compound	symmetry	system	method	result
tantalum digermanide	P6222, #180	-	DFT-r2SCAN	near-Fermi-level density of states (DOS, window half-width ≈ 0.2 eV) 0.354 states/eV per atom
ErNb	P-6m2	-	PBEsol+U	near-Fermi-level density of states (DOS, window half-width ≈ 0.2 eV) 1.196 states/eV per atom; ⟨v_F⟩ 3.112 10⁵ m/s; spin polarization P close to the Fermi level -5.81 %; maximum site-projected spin moment 2.991 Bohr magnetons
rock-salt zirconium nitride	-	uniaxial [110] strain of -2.4%	DFT (LDA)	near-Fermi-level density of states (DOS, window half-width ≈ 0.2 eV) 0.317 states/eV per atom; ⟨v_F⟩ 10.31 10⁵ m/s
Sr2TaSnO6	Fm-3m, #225	-	optB88-vdW	near-Fermi-level density of states (DOS, window half-width ≈ 0.2 eV) 0.201 states/eV per atom